Computed values

Formula; Symmetry; Functional; Remark; Mixing enthalpy with respect to Im-3m LiSr₄B₃N₆ and Im-3m LiBa₄B₃N₆ [meV per atom]
rhombohedral B₃BaLiN₆Sr₃; R-3m; LDA; doubtful: it includes the strain energy of another functional's geometry; -4.065